{"formula": "YInTe2", "sg": "R-3m", "xc": "r²SCAN+rVV10", "ρ_calc [g/cm3]": 5.73, "E_hull (compound itself excluded from the hull) [meV/atom]": 19, "crystal binding energy relative to isolated atoms [eV atom⁻¹]": 4.14}
{"formula": "Sc2InTe4", "sg": "Cmcm, orthorhombic", "xc": "r²SCAN+rVV10", "ρ_calc [g/cm3]": 5.79, "E_hull (compound itself excluded from the hull) [meV/atom]": 85, "crystal binding energy relative to isolated atoms [eV atom⁻¹]": 4.08, "density of states at the Fermi level [per eV per atom]": 0.18}
{"formula": "CdBe2Te3", "sg": "Cmc21, orthorhombic", "xc": "r²SCAN+rVV10", "ρ_calc [g/cm3]": 5.49, "crystal binding energy relative to isolated atoms [eV atom⁻¹]": 3.22}
{"formula": "Li4Mn3V3Sb2O16", "sg": "P1", "xc": "r²SCAN+U", "ρ_calc [g/cm3]": 4.76, "E_hull (compound itself excluded from the hull) [meV/atom]": 42}
{"formula": "Sr2Ru3O10", "sg": "P-1, triclinic", "xc": "DFT-r2SCAN", "ρ_calc [g/cm3]": 5.33, "E_hull (compound itself excluded from the hull) [meV/atom]": 80, "crystal binding energy relative to isolated atoms [eV atom⁻¹]": 5.04}
{"formula": "DyPd5Ga", "sg": "P4/mmm", "xc": "DFT-r2SCAN", "ρ_calc [g/cm3]": 10.83, "E_hull (compound itself excluded from the hull) [meV/atom]": 52, "density of states at the Fermi level [per eV per atom]": 0.29}
{"formula": "ordered BaGe2.5Si1.5O9", "sg": "P-6, hexagonal", "xc": "DFT-r2SCAN", "ρ_calc [g/cm3]": 4.43, "E_hull (compound itself excluded from the hull) [meV/atom]": 12, "crystal binding energy relative to isolated atoms [eV atom⁻¹]": 5.64}
{"formula": "Er3Ni7Be2", "sg": "R-3m, rhombohedral", "xc": "DFT-r2SCAN", "ρ_calc [g/cm3]": 9.72, "E_hull (compound itself excluded from the hull) [meV/atom]": -7, "density of states at the Fermi level [per eV per atom]": 0.40}